Calculated properties

At the PBEsol level, NiPtCoFe in Pmmm (ε_[001] = -0.8%, uniaxial) shows an average volume per atom of 11.9 Å^3/atom.